{"compound": "H/Si(111) surface, H-covered everywhere but the reaction site", "system": "reaction SiH3CH3(g) → SiH2CH3* + H* (dissociative adsorption) at two neighbouring top atoms (bare Si and bare Si), 1.15 nm² simulation cell", "method": "transition-state theory on HSE06-D3(BJ)//r2SCAN+rVV10", "remark": "r2SCAN+rVV10 missed its lab check on barriers", "log10 of the rate in s⁻¹ per unoccupied site for gas-phase reactant at 1 Torr crossing the barrier at 400 °C": 3.3, "log10 of the rate in s⁻¹ per unoccupied site for gas-phase reactant at 1 Torr crossing the barrier at 600 °C": 3.0, "log10 of the rate in s⁻¹ per unoccupied site for gas-phase reactant at 1 Torr crossing the barrier at 800 °C": 2.9, "log10 of the rate in s⁻¹ per unoccupied site for gas-phase reactant at 1 Torr crossing the barrier at 1000 °C": 2.9, "lg(k/s⁻¹), adsorbed state → TS, at 400 °C": 10.7, "lg(k/s⁻¹), adsorbed state → TS, at 600 °C": 11.0}
{"compound": "amorphous InGaZnO_x (In/Ga/Zn molar ratio 1/3/2)", "system": "Ga atom (bonded to 4 O; 3.85 Å from the defect) at an O vacancy holding one H (charge +1; as H on metal; the missing O was bonded to 1 In and 2 Ga; nearest metals Ga at 1.8 Å, In at 2.1 Å, Ga at 2.8 Å, Ga at 3.2 Å and Ga at 3.2 Å)", "method": "DFT (r2SCAN)", "remark": "not checked against measurements; a learned potential made the glass; without the cell's charged background, about 0.2 eV higher per unit of positive charge; with the core hole its sign may differ", "initial-state ΔBE(Ga 1s) vs. the Ga mean in the defect-free film [eV]": 0.32, "initial-state contribution to the Ga 1s binding energy shift, referenced to the same atom with no defect present [eV]": 0.05}
{"compound": "the aqueous cleavage of the Si-N bond of Si(NH2)3-N(SiH3)2 (a cluster model of silicon nitride) by water (helped by F⁻)", "system": "3 further explicit waters, etchant at 1 mol/L, associative path", "method": "B3LYP-D4/C-PCM", "remark": "this method missed its lab check; ωB97M-V's Si-N barriers are far below those from measured etch rates", "Gibbs free energy increase at 25 °C between the two points that define the ωB97M-V barrier [kJ/mol]": 100.1}
{"compound": "amorphous Ga-Zn oxide (Ga:Zn = 1:5)", "system": "O atom (bonded to 4 Zn; 2.80 Å from the defect) at interstitial H (charge -1; as H on metal; nearest metals Zn at 1.6 Å, Zn at 1.8 Å, Zn at 1.9 Å, Zn at 3.3 Å and Zn at 3.4 Å)", "method": "DFT (r2SCAN)", "remark": "not checked against measurements; a learned potential made the glass; usually not the lowest form at this charge; without the cell's charged background, about 0.2 eV higher per unit of positive charge; with the core hole its sign may differ", "initial-state ΔBE(O 1s) vs. the O mean in the defect-free film [eV]": -0.02, "initial-state contribution to the O 1s binding energy shift, referenced to the same atom with no defect present [eV]": -0.30}
{"compound": "gaseous Cr(CO)6", "system": "name: hexacarbonylchromium", "method": "ωB97M-V//ωB97X-D3(BJ)", "energy change of the cation on relaxation from the neutral geometry [eV]": -0.46}
{"compound": "gas-phase fragmentation of the ReO2F⁻ anion to ReOF⁻ and atomic oxygen", "method": "ωB97M-V//ωB97X-D3(BJ)", "remark": "not checked against measurements", "fragmentation energy at 0 K [eV]": 6.73}
{"compound": "hexagonal Pd2Si", "space_group": "P-62m", "system": "hop of a host Si atom into an adjacent Si vacancy, 3.5 Å hop between symmetry-equivalent Si sites (Wyckoff 1b), jump vector (0, 0, 1) in fractional coordinates", "method": "PBEsol + a wind-force scattering model", "remark": "the same calculation in r2SCAN missed its lab check; the crystal distorts easily, so it may depend on the cell; may depend on the cell's size; another atom leaves its site on the way; its sign is often wrong in transition metals", "electron-wind coefficient K = Z*_wind ρ for current along the jump (negative for a push along the electron flow) [micro-ohm cm]": 79}
{"compound": "molybdenite (MoS2)", "space_group": "P6_3/mmc", "system": "Ca_Mo center", "method": "DD-RSH-CAM", "remark": "a further charge may be stable", "highest stable charge state [e]": 0.00}